DFT results

Au at the Σ17 (530)[001] symmetric tilt grain boundary in bcc Mo, one solute atom per 0.87 nm² | r²SCAN (remark: not checked against measurements) | surface binding energy of the solute relative to a substitutional site in bulk Mo, negative for binding, at the most stable site on either fracture surface -2.52 eV
Ni at the Mo/TaN coincidence phase boundary, (110) plane of Mo against the Ta-terminated (0001) plane of WC-type TaN, one solute atom per 1.05 nm², with TaN strained 1.4% and -0.7% to fit a 15:14 surface-cell match at 0.4° rotation | r²SCAN (remark: not checked against measurements; an idealized interface, with no sites tried inside the TaN; the host has moments that may be an artifact) | surface segregation energy, substitutional solute in bulk Mo to the TaN fracture surface, negative if bound -1.20 eV
Ge impurity at the Mo(110)/bcc-Ta(110) coincidence-site-lattice interface, solute coverage 1 atom per 0.63 nm², 9:8 coincidence cell, 19.5° rotation, Ta strained 1.1% and 1.1% | r²SCAN (remark: not checked against measurements; an idealized interface, with no sites tried inside the Ta; an atom of the conductor has entered the other material) | surface segregation energy of the solute at the Ta fracture surface relative to a substitutional site in bulk Mo (negative = favorable) -2.17 eV
Ru-segregated Mo(110)/3C-SiC(111) coincidence interface, Si-terminated, one solute atom per 0.84 nm², with SiC strained 2.3% and 0.2% to fit a 6:5 surface-cell match at 19.5° rotation | r²SCAN (remark: not checked against measurements; an idealized interface, with no sites tried inside the SiC; includes a transfer of charge that parted faces wouldn't have) | surface segregation energy, substitutional solute in bulk Mo to the SiC fracture surface, negative if bound -0.43 eV